gas-phase reaction Al(CH3CH(CH2)CH3)2Cp → Al(CH3CH(CH2)CH3)(CH3)Cp + CH3CHCH2
functional: CCSD(T)//PBE0-D3(BJ)
remark: not checked against measurements
reaction enthalpy at 298 K: 79.5 kJ/mol

CH2C(O)CHC(O)CHO adsorbed on Cu(111)
functional: rev-vdW-DF2
remark: some starts fell apart, so it may be short-lived
shortest bond from adsorbate C to surface Cu: 2.16 Å
shortest bond from adsorbate O to surface Cu: 2.00 Å
longest C-C bond length within the adsorbate: 1.48 Å
longest C-O bond length within the adsorbate: 1.33 Å

LaF3(0001), ligand transfer F* + In(CH3)3 → CH3* + InF(CH3)2, which hands CH3 to a top La atom (originally bonded to 9 F), 1.33 nm² cell
functional: ωB97M-V//r2SCAN+rVV10
remark: not checked against measurements
adsorption energy before reaction (negative if bound): -1.07 eV
reaction energy (from the separated reactants to the separated products): 1.73 eV

bare W(110) surface, reaction HexSH → C6H13S* + H* (by S-H scission; HexSH = hexanethiol), slab cell with a surface area of 1.13 nm²
functional: rev-vdW-DF2//r2SCAN+rVV10
remark: not checked against measurements
reaction energy (from the separated reactants to the adsorbed products): -3.59 eV

Sn4As3 [R-3m], r2SCAN structure
functional: r2SCAN + spin-orbit coupling + Boltzmann transport with a constant relaxation time
remark: the same calculation in r2SCAN missed its lab check on Hall coefficients for a constant mean free path; without dispersion, so weakly bound layers or chains may lie too far apart; the mean Hall coefficient's sign depends on the scattering that is assumed
ordinary weak-field Hall coefficient at 295 K (negative if electron-like) (field along a): -1.95 ×10⁻¹⁰ m³/C
ordinary weak-field Hall coefficient at 295 K (negative if electron-like) (field along c): -3.32 ×10⁻¹⁰ m³/C
ordinary weak-field Hall coefficient at 295 K (negative if electron-like) (averaged over directions): -2.40 ×10⁻¹⁰ m³/C

BH2N(CH3)2 adsorbed on Mo(110)
functional: RPBE//rev-vdW-DF2
remark: the same calculation in rev-vdW-DF2 missed its lab check
adsorption energy (negative if bound): -1.35 eV
formation energy (against BH3(g), NH3(g), CH4(g) and H2(g)): -0.63 eV

amorphous oxide of In and Ga in the atomic ratio 1:5, Ga atom (bonded to 4 O; 2.25 Å from the defect) at interstitial H (charge -1; as H on metal; nearest metals Ga at 1.7 Å, Ga at 1.8 Å, Ga at 2.3 Å, Ga at 2.8 Å and In at 3.3 Å)
functional: HSE06 on r2SCAN geometries
remark: such values missed their lab check; a learned potential made the glass; usually not the lowest form at this charge; the sign means little, as η is near 1
quadrupole coupling C_Q of ⁷¹Ga: 16.2 MHz

charge-compensated Y-doped tetragonal HfO₂ (P42/nmc) with Y on 18.8% of cation sites and vacancies on 4.69% of O sites, zero stress, one Hf₂₆Y₆O₆₁ special quasirandom structure (SQS)
functional: PBEsol
remark: the same calculation in r2SCAN+rVV10 missed its lab check; the polar phase is strongly distorted; the tetragonal cell is distorted, and is tetragonal only on average; nearer to cubic than to tetragonal
energy relative to the polar Pca21 phase: -47.5 meV per formula unit

gaseous MoCl2Br3⁻, triplet, anion of: tribromodichloromolybdenum
functional: r2SCAN-D4//ωB97X-D3(BJ)
remark: the singlet is spin-contaminated, so the true gap is probably about twice this
electronic energy of the singlet relative to the triplet: 0.37 eV

Ta(NH)Cl₂* dissociation to TaNCl₂* + H* over ε-TaN(101̄1) with N termination
functional: r2SCAN+rVV10//rev-vdW-DF2
remark: this method puts whole depositions too far uphill
reaction energy (each species adsorbed separately): -0.76 eV

(2×1)-reconstructed Si(100) surface with each dimer atom capped by a single Cl, etch step (*O)(*Si)(*SiCl)SiCl + HCl(g) → (*O)(*SiCl)SiCl2 + *SiH (HCl breaking the Si-Si back bond; O inserted in one of its back bonds), 1.18 nm² slab model
functional: r2SCAN+rVV10
change in the cell's outward dipole (at the transition state, from the surface before the step): 0.10 e Å
Hirshfeld charge of the reacting Cl atom (at the transition state): 0.07 e
Hirshfeld charge of the reacting H atom (at the transition state): 0.04 e
change in the cell's outward dipole (with the products adsorbed, from the surface before the step): 0.03 e Å

amorphous multicomponent oxide with In, Ga and Zn cations in a mole ratio of 3:1:2, O atom (neighbours Zn at 1.94 Å (which has 4 O), In at 2.16 Å (7 O), In at 2.20 Å (6 O), In at 2.20 Å (7 O); 3.12 Å from the defect) at an O vacancy holding one H (charge +1; as H on metal; the missing O was bonded to 2 In, 1 Ga and 1 Zn; nearest metals Zn at 1.8 Å, In at 2.0 Å, In at 2.1 Å, Ga at 2.8 Å and Ga at 3.5 Å)
functional: HSE06 on r2SCAN geometries
remark: such values missed their lab check; a learned potential made the glass
quadrupole coupling C_Q of ¹⁷O: 1.24 MHz
field-gradient asymmetry η: 0.35

Al on the Sc site at the coincidence interface between Al₃Sc(111) and Ta-terminated TaN(0001) in the WC structure, Sc-site antisite (1.4 Å from the interface plane, one per 0.87 nm²), 1:4 commensurate cells, misorientation 0°, TaN strains -1.6% and -1.6%
functional: r2SCAN
remark: not checked against measurements; an idealized interface, with no sites tried inside the TaN
segregation energy from a substitutional site in bulk Al3Sc (negative if bound): -0.94 eV

chlorinated monoclinic HfO2(-111), with 2.3 terminal Cl and 6.9 bridging Cl per nm², recoil ejection of Cl from the surface, T = 0 K, cell area A = 1.31 nm², E_recoil = 6.276 eV, outward and ⊥ surface, Cl bound to 2 substrate Hf atoms, height −0.69 Å relative to the topmost atom, single trajectory
functional: r2SCAN molecular dynamics
force pulling the Cl back (at 98.29 fs): 0.34 eV/Å

gaseous MgI(OH)⁺, doublet, cation of: hydroxoiodomagnesium
functional: ωB97X-D3(BJ)
Hirshfeld charge on the Mg atom: 0.88 e
Hirshfeld charge on the I atom: 0.45 e
Hirshfeld charge on the hydroxo ligand: -0.33 e
Hirshfeld spin population on the Mg atom: 0.03
Hirshfeld spin population on the I atom: 0.97
Hirshfeld spin population on the hydroxo ligand: 0.00

ionizing electron–FeCl₂(CO)₃ collision in the gas phase that yields the FeCl₂(CO)₂ cation, a neutral CO fragment and 2 free electrons
functional: ωB97M-V//ωB97X-D3(BJ)
remark: not checked against measurements; a ground state's spin is unsure
thermochemical threshold energy at 0 K: 9.33 eV